Simulation summary

formula & space group & case & theory & result \\
\hline
CuGe$_{2}$PdSr & I$\bar{4}$m2 & pressurized to 16 GPa & HSE06 & lowest optical phonon at the zone centre (negative if imaginary) 67.62 cm⁻¹ \\
AgS$_{2}$Y & I4$_{1}$/amd & - & PBEsol & hole mass (harmonic mean over directions) 0.424 m_e \\